DFT results

Crystal, Case, Theory, Remark, Result
C substituting for one Rh atom at a depth of 2.2 Å in Rh(111), carbon relaxes away from the ideal site, BEEF-vdW on rescaled rev-vdW-DF2 geometries, the same calculation in rev-vdW-DF2 missed its lab check on pure metals, "substitution energy E_subst with CH4 gas minus 2 H2 as the C source and solid Rh as the Rh sink 2.99 eV; E_seg (vs. equivalent site 4.3 Å deep, negative when this site is preferred) -0.63 eV"
single Ir-for-Ni substitution 2.1 Å under the mixed Al–Ni termination of NiAl(110), -, BEEF-vdW on rescaled rev-vdW-DF2 geometries, the same calculation in rev-vdW-DF2 missed its lab check on pure metals, "formation energy of substitutional Ir on the Ni site, referenced to solid Ir and ferromagnetic solid Ni -0.42 eV; E_seg (vs. equivalent site 4.2 Å deep, negative when this site is preferred) 0.00 eV"
Sc substituting for one Mo atom at a depth of 4.4 Å in Mo(110), -, r²SCAN+rVV10 on rescaled rev-vdW-DF2 geometries, the same calculation in rev-vdW-DF2 missed its lab check on pure metals, "ΔE_sub (Sc from Sc(s), Mo to Mo(s)) -0.14 eV"
one H atom filling a single Ni vacancy 4.0 Å beneath the Ni/Si-terminated (111) facet of NiSi, "axes b < a < c, H sits at the side of the vacancy, whose formation is included", r²SCAN+rVV10 on rescaled rev-vdW-DF2 geometries, the same calculation in rev-vdW-DF2 missed its lab check on pure metals, "substitution energy (H taken from gaseous ½ H2, Ni returned to ferromagnetic solid Ni) 2.51 eV"
single S-for-Si substitution 0.6 Å under the mixed Co–Si termination of CoSi(100), sulfur relaxes away from the ideal site, RPBE on rescaled rev-vdW-DF2 geometries, the same calculation in rev-vdW-DF2 missed its lab check on pure metals; the clean slab may be magnetic, E_f(S_Si) referenced to H2S(g) − H2(g) and solid Si 0.84 eV
Si-terminated NbSi2(10-12) with one Nb atom 4.1 Å below the surface replaced by Zn, -, r²SCAN+rVV10 on rescaled rev-vdW-DF2 geometries, the same calculation in rev-vdW-DF2 missed its lab check on pure metals, "ΔE_sub (Zn from Zn(s), Nb to Nb(s)) 3.92 eV"
Ru substituting for one Mo atom at a depth of 4.6 Å in Si-terminated hexagonal MoSi2(10-11), -, BEEF-vdW on rescaled rev-vdW-DF2 geometries, the same calculation in rev-vdW-DF2 missed its lab check on pure metals, "ΔE_sub (Ru from Ru(s), Mo to Mo(s)) 0.16 eV"
Si in place of one Ti atom 1.0 Å below the Si-terminated C54-TiSi2(111) surface, lattice constants ordered a < b < c, r²SCAN+rVV10 on rescaled rev-vdW-DF2 geometries, "the same calculation in rev-vdW-DF2 missed its lab check on pure metals; the clean surface is partly reconstructed; a whole plane shifted sideways, so it may depend on the slab's size", "ΔE_sub (Si from Si(s), Ti to Ti(s)) 2.90 eV; E_seg (vs. equivalent site 4.7 Å deep, negative when this site is preferred) -1.55 eV"
one Ni-for-Si substitution 1.5 Å deep in CoSi2(111) with Si termination, -, RPBE on rescaled rev-vdW-DF2 geometries, the same calculation in rev-vdW-DF2 missed its lab check on pure metals; the thin clean slab is slightly more stable with its upper planes slid, "E_sub (Ni replacing Si, vs. solid Si and FM solid Ni) 0.77 eV; E_seg (vs. equivalent site 6.1 Å deep, negative when this site is preferred) 0.14 eV"
Rh at an Ta site in a-Ta50N32O18, averaged over sites, RPBE on r²SCAN geometries, not checked against measurements; a learned potential made the glass, "formation energy of the substitutional atom, bulk Rh and Ta references 0.66 eV"
C substituting for one Nb atom at a depth of 4.6 Å in Nb(110), carbon relaxes away from the ideal site, r²SCAN+rVV10 on rescaled rev-vdW-DF2 geometries, the same calculation in rev-vdW-DF2 missed its lab check on pure metals, substitution energy E_subst with CH4 gas minus 2 H2 as the C source and solid Nb as the Nb sink 3.13 eV
substitutional Hf atom in the top layer of Al(111), -, r²SCAN+rVV10 on rescaled rev-vdW-DF2 geometries, the same calculation in rev-vdW-DF2 missed its lab check on pure metals, "ΔE_sub (Hf from Hf(s), Al to Al(s)) -0.58 eV; E_seg (vs. equivalent site 4.7 Å deep, negative when this site is preferred) 0.57 eV"
one O-for-Si substitution 5.3 Å deep in ZrSi2(021) with Si termination, "axes c < a < b, O relaxes off the site", RPBE on rescaled rev-vdW-DF2 geometries, the same calculation in rev-vdW-DF2 missed its lab check on pure metals, E_f(O_Si) referenced to H2O(g) − H2(g) and solid Si 2.22 eV
Cu in place of one Ir atom 2.2 Å below the stepped Ir(211) surface, -, RPBE on rescaled rev-vdW-DF2 geometries, the same calculation in rev-vdW-DF2 missed its lab check on pure metals, "ΔE_sub (Cu from Cu(s), Ir to Ir(s)) 0.09 eV; E_seg (vs. equivalent site 4.6 Å deep, negative when this site is preferred) -0.44 eV"
single Sn-for-Rh substitution 4.3 Å under the mixed Al–Rh termination of RhAl(110), -, r²SCAN+rVV10 on rescaled rev-vdW-DF2 geometries, the same calculation in rev-vdW-DF2 missed its lab check on pure metals, "energy to substitute tin for rhodium, with solid α-tin and solid rhodium as reservoirs 4.74 eV"
Al-terminated Al3Ti(110) with one Ti atom 1.3 Å below the surface replaced by F, fluorine relaxes away from the ideal site, RPBE on rescaled rev-vdW-DF2 geometries, "the same calculation in rev-vdW-DF2 missed its lab check on pure metals; metastable, as the impurity lies lower away from the site", "E_f(F_Ti) vs. HF(g) − 0.5 H2(g) and solid Ti 1.29 eV; E_seg (vs. equivalent site 4.0 Å deep, negative when this site is preferred) -0.66 eV"
one Ti atom filling a single Al vacancy 4.9 Å beneath the Al/Sc-terminated (111) facet of Al3Sc, -, RPBE on rescaled rev-vdW-DF2 geometries, the same calculation in rev-vdW-DF2 missed its lab check on pure metals, "ΔE_sub (Ti from Ti(s), Al to Al(s)) 0.80 eV"
Si-terminated PtSi(011) with one Pt atom 4.0 Å below the surface replaced by Br, b < a < c setting, rev-vdW-DF2, "this method missed its lab check on pure metals; metastable, as a structure with a displaced host atom lies over 1 eV lower", E_f(Br_Pt) vs. HBr(g) − 0.5 H2(g) and solid Pt 5.09 eV
substitutional S atom in the top layer of W(110), sulfur relaxes away from the ideal site, r²SCAN+rVV10 on rescaled rev-vdW-DF2 geometries, "the same calculation in rev-vdW-DF2 missed its lab check on pure metals; metastable, as the impurity lies lower away from the site", "E_f(S_W) referenced to H2S(g) − H2(g) and solid W -1.55 eV; E_seg (vs. equivalent site 4.4 Å deep, negative when this site is preferred) -4.25 eV"
In substituting for one Cu atom at a depth of 3.6 Å in Cu(100), -, r²SCAN+rVV10 on rescaled rev-vdW-DF2 geometries, the same calculation in rev-vdW-DF2 missed its lab check on pure metals, "ΔE_sub (In from InH3(g) − 3/2 H2(g), Cu to Cu(s)) -1.69 eV; E_seg (vs. equivalent site 5.4 Å deep, negative when this site is preferred) 0.01 eV"
In_Cu defect 1.0 Å beneath the Al-terminated (001) surface of θ-CuAl2, indium relaxes away from the ideal site, r²SCAN+rVV10 on rescaled rev-vdW-DF2 geometries, the same calculation in rev-vdW-DF2 missed its lab check on pure metals, "ΔE_sub (In from InH3(g) − 3/2 H2(g), Cu to Cu(s)) -1.20 eV; E_seg (vs. equivalent site 3.5 Å deep, negative when this site is preferred) -1.32 eV"
Si-terminated Mo3Si(110) with one Mo atom 2.4 Å below the surface replaced by Cu, -, BEEF-vdW on rescaled rev-vdW-DF2 geometries, the same calculation in rev-vdW-DF2 missed its lab check on pure metals, "ΔE_sub (Cu from Cu(s), Mo to Mo(s)) 1.38 eV; E_seg (vs. equivalent site 4.1 Å deep, negative when this site is preferred) -0.37 eV"
C substituting for one Ru atom at a depth of 4.2 Å in Ru(0001), carbon relaxes away from the ideal site, BEEF-vdW on rescaled rev-vdW-DF2 geometries, the same calculation in rev-vdW-DF2 missed its lab check on pure metals, substitution energy E_subst with CH4 gas minus 2 H2 as the C source and solid Ru as the Ru sink 4.52 eV
Al-terminated Al3Ta(110) with one Al atom in the surface plane replaced by N, nitrogen relaxes away from the ideal site, r²SCAN+rVV10 on rescaled rev-vdW-DF2 geometries, the same calculation in rev-vdW-DF2 missed its lab check on pure metals, "ΔE_sub (N from NH3(g) − 3/2 H2(g), Al to Al(s)) 2.00 eV; E_seg (vs. equivalent site 5.3 Å deep, negative when this site is preferred) -0.67 eV"
Cu in place of one Pd atom 1.9 Å below the Pd(100) surface, -, BEEF-vdW on rescaled rev-vdW-DF2 geometries, the same calculation in rev-vdW-DF2 missed its lab check on pure metals, "ΔE_sub (Cu from Cu(s), Pd to Pd(s)) -0.30 eV; E_seg (vs. equivalent site 3.9 Å deep, negative when this site is preferred) -0.02 eV"
Ga in place of one Si atom 4.4 Å below the Si-terminated tetragonal WSi2(112) surface, -, BEEF-vdW on rescaled rev-vdW-DF2 geometries, the same calculation in rev-vdW-DF2 missed its lab check on pure metals, "ΔE_sub (Ga from GaH3(g) − 3/2 H2(g), Si to Si(s)) -0.62 eV"
Cu_Al defect 2.7 Å beneath the Al-terminated (110) surface of γ-TiAl, Miller indices refer to the four-atom cell, r²SCAN+rVV10 on rescaled rev-vdW-DF2 geometries, the same calculation in rev-vdW-DF2 missed its lab check on pure metals; the slab may have a lower magnetic state, "ΔE_sub (Cu from Cu(s), Al to Al(s)) 0.79 eV; E_seg (vs. equivalent site 5.5 Å deep, negative when this site is preferred) -0.06 eV"
Ti replacing one Si atom at a depth of 3.1 Å in Ni-terminated δ-Ni2Si(100), b < a < c setting, rev-vdW-DF2, this method missed its lab check on pure metals; the clean slab may be magnetic, "ΔE_sub (Ti from Ti(s), Si to Si(s)) 0.60 eV"
Ga in place of one Ta atom 1.2 Å below the Si-terminated TaSi2(10-12) surface, Ga relaxes off the site, r²SCAN+rVV10 on rescaled rev-vdW-DF2 geometries, the same calculation in rev-vdW-DF2 missed its lab check on pure metals, "ΔE_sub (Ga from GaH3(g) − 3/2 H2(g), Ta to Ta(s)) 0.49 eV; E_seg (vs. equivalent site 4.2 Å deep, negative when this site is preferred) -2.22 eV"